- CH2(ads) on bare cubic-phase TaN(100), distorted, molecular adsorbate, areal density 0.65 nm⁻²: rev-vdW-DF2 (remark: the thin slab distorts; the surface is metastable, as it has a lower form) shortest bond from adsorbate C to surface Ta 2.23 Å